First-principles data

Calculations on CoCp2 adsorbed on bare W(110) (molecular adsorption, coverage 0.88 nm⁻²) with vdW-DF2 (remark: partly dissociated, with a bond stretched by over 18%) yield a shortest bond from adsorbate Co to surface W of 2.43 Å.